r2SCAN meta-GGA gives a Rh_Al center in YAG (Y₃Al₅O₁₂) (space group Ia3̄d, no. 230) (site 16a, first coordination shell 6 × O, average site–O distance 1.92 Å) (remark: the spin is unsure) a Rh local moment for q = +3 (PAW sphere) of 1.38 μB, a Rh local moment for q = +2 (PAW sphere) of 1.19 μB, a Rh local moment for q = +1 (PAW sphere) of 0.72 μB, a Rh local moment for q = -1 (PAW sphere) of 0.82 μB and a Rh local moment for q = -2 (PAW sphere) of 1.72 μB.